{"compound": "WMoCuAl5", "space_group": "Cmmm, no. 65", "system": "neutral Cu vacancy (VCu), +1.5% biaxial epitaxial strain on (110) (ordered-phase indexing), 32-atom simulation cell", "method": "rev-vdW-DF2", "electronic DOS in a window of about ±0.4 eV centered on the Fermi energy [states/eV per atom]": 0.213}
{"compound": "RuAl", "space_group": "R-3m, no. 166", "method": "PBEsol", "electronic DOS in a window of about ±0.4 eV centered on the Fermi energy [states/eV per atom]": 0.755}
{"compound": "P4S3Se3", "space_group": "Cm, no. 8", "system": "neutral S vacancy (VS) (2-fold site), 30-atom simulation cell", "method": "PBE+D3(BJ)", "electronic DOS in a window of about ±0.4 eV centered on the Fermi energy [states/eV per atom]": 0.238}
{"compound": "NbWSSe3", "space_group": "P3m1, no. 156", "system": "neutral Se-on-S antisite defect (SeS), 24-atom simulation cell", "method": "r2SCAN+rVV10", "electronic DOS in a window of about ±0.4 eV centered on the Fermi energy [states/eV per atom]": 0.370}
{"compound": "RuRhAgAl", "space_group": "F-43m", "method": "PBEsol", "electronic DOS in a window of about ±0.4 eV centered on the Fermi energy [states/eV per atom]": 1.126}
{"compound": "TiPtS3Te", "system": "nanosheet", "method": "PBEsol", "remark": "doubtful", "electronic DOS in a window of about ±0.4 eV centered on the Fermi energy [states/eV per atom]": 0.261}
{"compound": "PdIn", "space_group": "Pm-3m", "method": "PBEsol", "electronic DOS in a window of about ±0.4 eV centered on the Fermi energy [states/eV per atom]": 0.343}
{"compound": "TiTaC2", "space_group": "R-3m, no. 166", "system": "Nb dopant on a Ta site (NbTa), 1 of 7 replaced", "method": "PBEsol", "electronic DOS in a window of about ±0.4 eV centered on the Fermi energy [states/eV per atom]": 0.292}
{"compound": "orthorhombic WTe2", "method": "PBE+D3(BJ)", "electronic DOS in a window of about ±0.4 eV centered on the Fermi energy [states/eV per atom]": 0.288}
{"compound": "Mo3C2P", "space_group": "R32, no. 155", "system": "B dopant on a C site (BC), 1 of 8 replaced", "method": "PBE", "electronic DOS in a window of about ±0.4 eV centered on the Fermi energy [states/eV per atom]": 0.274}
{"compound": "Ag", "system": "Au at a substitutional site (AuAg), 3.7% Au substitution", "method": "PW91", "electronic DOS in a window of about ±0.4 eV centered on the Fermi energy [states/eV per atom]": 0.311}
{"compound": "ullmannite (NiSbS)", "system": "Cu dopant on a Ni site (CuNi), 1 of 8 replaced", "method": "PBE", "electronic DOS in a window of about ±0.4 eV centered on the Fermi energy [states/eV per atom]": 0.419}
{"compound": "TiSb2", "space_group": "I4/mcm, no. 140", "system": "Ge dopant on a Sb site (GeSb), 1 of 16 replaced", "method": "SCAN", "electronic DOS in a window of about ±0.4 eV centered on the Fermi energy [states/eV per atom]": 0.387}
{"compound": "D03 Cu3Al", "space_group": "Fm-3m", "method": "PBE", "remark": "doubtful: the k-mesh, or the interpolation on it, may be too coarse", "electronic DOS in a window of about ±0.4 eV centered on the Fermi energy [states/eV per atom]": 0.266}
{"compound": "TiMoCN", "space_group": "P3m1, no. 156", "method": "r2SCAN", "electronic DOS in a window of about ±0.4 eV centered on the Fermi energy [states/eV per atom]": 0.652}
{"compound": "D019 WIr3", "space_group": "P63/mmc", "system": "Mo substituting for W, 1 in 6", "method": "r2SCAN", "electronic DOS in a window of about ±0.4 eV centered on the Fermi energy [states/eV per atom]": 0.555}